Calculated properties

V24Si24SbAs22Te (Cm) / r2SCAN / magnetic moment 0.00 μB/atom
RbBa<sub>16</sub>V<sub>7</sub>I<sub>48</sub> (P-1) / r2SCAN+U+rVV10 (remark: the magnetic order is undecided) / magnetic moment 0.28 μB/atom
Y<sub>4</sub>Pt<sub>9</sub>Al<sub>27</sub> (C2/m) / r2SCAN / magnetic moment 0.00 μB/atom
CdZnGe<sub>2</sub>As<sub>4</sub> (I-42m) / HSE06 / magnetic moment 0.00 μB/atom
RbHf<sub>2</sub>N<sub>3</sub> (I4/mmm) / r2SCAN / magnetic moment 0.00 μB/atom
Rb<sub>3</sub>NbO<sub>4</sub> (P2<sub>1</sub>3) / HSE06 / magnetic moment 0.00 μB/atom
Ba<sub>2</sub>Sr<sub>2</sub>O(O<sub>2</sub>)<sub>3</sub> (Pmma) / r2SCAN+rVV10 / magnetic moment 0.00 μB/atom
LaBiMg<sub>6</sub>O<sub>9</sub> (P-1) / r2SCAN / magnetic moment 0.00 μB/atom
In<sub>17</sub>PaMo<sub>2</sub>TcO<sub>36</sub> (P1) / r2SCAN (remark: the magnetic order is undecided) / magnetic moment 0.05 μB/atom
RbY<sub>7</sub>Te<sub>20</sub> (P-1) / r2SCAN+rVV10 / magnetic moment 0.00 μB/atom
Hf<sub>5</sub>MnGa<sub>3</sub> (P6<sub>3</sub>/mcm) / r2SCAN (remark: the magnetic order is undecided) / magnetic moment 0.01 μB/atom
ErAlO<sub>3</sub> (Pnma) / r2SCAN (remark: 4f moments left out) / magnetic moment 0.00 μB/atom
Hf2SnO5 (P21/c) / r2SCAN / magnetic moment 0.00 μB/atom
CuNbO<sub>3</sub> (R3c) / r2SCAN / magnetic moment 0.00 μB/atom
CaNi<sub>5</sub>Pt<sub>42</sub> (C2/m) / r2SCAN (remark: the magnetic order is undecided) / magnetic moment 0.00 μB/atom
Ta4Ni4In3Ga (P-43m) / PBEsol / magnetic moment 0.00 μB/atom
GaSe (C2/m) / vdW-DF-cx / magnetic moment 0.00 μB/atom
Ti10BSb6 (P-31m) / r2SCAN / magnetic moment 0.00 μB/atom
MgScAlSe<sub>4</sub> (P4<sub>1</sub>22) / r2SCAN / magnetic moment 0.00 μB/atom
CsNaO (P213) / PBEsol / magnetic moment 0.00 μB/atom
TiV2C2 (R-3m) / LDA / magnetic moment 0.00 μB/atom
Y3Ni2RhSb3 (Pnma) / r2SCAN / magnetic moment 0.00 μB/atom
V<sub>2</sub>TcFe (Fm-3m) / r2SCAN / magnetic moment 0.24 μB/atom
Ca3Al2Ge3O12 (Ia-3d) / HSE06 / magnetic moment 0.00 μB/atom